Simulation summary

## Lu7InO12 [#6]
DFT (r2SCAN) results
remark: doubtful
direction-averaged hole mass m_h (harmonic mean): 2.281 m0